Computed values

Crystal  Symmetry  Functional  Remark  ΔE_f [eV per atom]
B1 Ba1 Bi1 S4  C2/m, #12  HSE06  -  -1.02
PtAuBi2  P-3m1  rMS-RPBEl  -  -0.20
barium strontium calcium selenide (BaSrCa2Se8)  P422, #89  SCAN  doubtful: it includes the strain energy of another functional's geometry  -1.51
Au2In  P63/mmc  RPA@r2SCAN  -  -0.14